Computed values

1. interstitial H near the interface of orthorhombic HfO2(100) on amorphous Al2O3, 6.3 Å into the orthorhombic HfO2 from interface 2, bonded to 1 O at charge +1, bonded to 2 Hf at charge -1: TASK (remark: one site in one model; a metastable level in HSE06; the H stays a proton, with its electrons on the stack's own atoms; the same calculation in HSE06 missed its lab check) ε(0/-1) − E_VBM (orthorhombic HfO₂) 1.71 eV